Computed values

Mg4As2Te [P4/mmm]
functional: MACE-MPA-0 (machine-learned potential)
elastic tensor component C44: 15.27 GPa

Hg2Zn2S3Se [P3m1]
functional: DFT-PBEsol
elastic tensor component C44: 18.83 GPa
Hill-averaged Poisson ratio: 0.349
longitudinal sound velocity v_l (polycrystalline): 3.762 km s⁻¹
isotropic aggregate V_S: 1.810 km s⁻¹
Debye temperature from elastic constants: 213.0 K

face-centered cubic Pd
functional: PBE+SOC
elastic tensor component C44: 70.45 GPa
Hill-averaged Poisson ratio: 0.380
longitudinal sound velocity v_l (polycrystalline): 4.383 km s⁻¹
isotropic aggregate V_S: 1.928 km s⁻¹
Debye temperature from elastic constants: 261.4 K
expt.: C44 71.73 GPa (fcc, single crystal, 300 K, adiabatic), Poisson's ratio 0.39 (296 K, annealed), longitudinal speed of sound 4540 m/s (fcc, 293 K), transverse speed of sound 1900 m/s (fcc), Debye temperature 270 K (resistivity, Bloch-Grüneisen fit, high-temperature value (theta/3 to theta))

AlHf4N3 [P6_3/mmc]
functional: PET-OMAD-S (machine-learned potential)
elastic tensor component C44: 132.2 GPa
Hill-averaged Poisson ratio: 0.246
longitudinal sound velocity v_l (polycrystalline): 5.282 km s⁻¹
isotropic aggregate V_S: 3.065 km s⁻¹
Debye temperature from elastic constants: 426.2 K

Pb3Si [R3m]
functional: PET-MAD-S 1.6 (machine-learned potential)
elastic tensor component C44: 13.17 GPa
Hill-averaged Poisson ratio: 0.343
longitudinal sound velocity v_l (polycrystalline): 2.733 km s⁻¹
isotropic aggregate V_S: 1.336 km s⁻¹
Debye temperature from elastic constants: 135.6 K

Sn2NiAg [P-3m1]
functional: PET-OMat-S (machine-learned potential)
elastic tensor component C44: 32.82 GPa
Hill-averaged Poisson ratio: 0.331
longitudinal sound velocity v_l (polycrystalline): 3.620 km s⁻¹
isotropic aggregate V_S: 1.819 km s⁻¹
Debye temperature from elastic constants: 222.1 K

Cd2HgSeTe2 [I-4m2]
functional: Stillinger-Weber (force field)
elastic tensor component C44: 24.02 GPa
Hill-averaged Poisson ratio: 0.305
longitudinal sound velocity v_l (polycrystalline): 3.320 km s⁻¹
isotropic aggregate V_S: 1.757 km s⁻¹
Debye temperature from elastic constants: 184.8 K

ordered HgS0.8Se0.2 [R3m]
functional: PET-OMAD-S (machine-learned potential)
elastic tensor component C44: 11.70 GPa